Simulation summary

Crystal  System  Theory  Remark  Result
fluorinated (-111) facet of m-HfO2 carrying 18.3 F per nm²  recoil ejection of HfF from the surface, collective outward surface-normal recoil of 22.25 eV on HfF with its co-shared ligands, 4 Hf-O, 3 Hf-F and 1 F-Hf substrate bonds, Hf 2.72 Å below the highest atom, 1.31 nm² cell, 0 K, one trajectory  r²SCAN molecular dynamics  may be off, as the trajectory didn't conserve energy well  potential energy change at 12.83 fs 2.30 eV; potential energy change at 23.25 fs 3.82 eV; potential energy change at 36.81 fs 5.28 eV; potential energy change at 50.22 fs 6.04 eV; potential energy change at 64.62 fs 6.09 eV; potential energy change at 79.71 fs 6.77 eV
low-quartz SiO2(0001) with 9.7 geminal silanols per square nanometre, in which 9.7 OH per square nanometre have been exchanged for Cl  one impact of a neutral 25 eV Ar atom, incidence normal to the surface, impact site 0.1 Å from the uppermost Si atom, passing 1.31 Å from Cl sitting 1.5 Å above the top and 0.10 Å from Si sitting at the top, target at 0 K, depths relative to the host's topmost atom, positive down  r²SCAN molecular dynamics  one trajectory, not a mean  potential energy change at 1.2 fs 0.00 eV; potential energy change at 7.1 fs 0.09 eV; potential energy change at 13 fs 0.93 eV; potential energy change at 19 fs 4.36 eV; potential energy change at 24.1 fs 7.67 eV; potential energy change at 26.9 fs 7.75 eV